With a mean-field microkinetic model on rev-vdW-DF2 (worse than guessing on published processes), we obtain for thermal ALD of Ru on Ru(0001) from [RuCl2(CO)3]2, then chd (doses: 10 Pa for 2 s then 100 Pa for 10 s, with 5 s purges, chd: 1,3-cyclohexadiene) (remark: this model missed its lab check; the model has no sink for the precursor's carbon, so any that stays limits growth; by-products leave only because the model's crowding weakens their binding; unlimited, CVD-like growth from an endless supply of gas) a net Ru growth per cycle (300 °C) of 0.47 atoms/nm².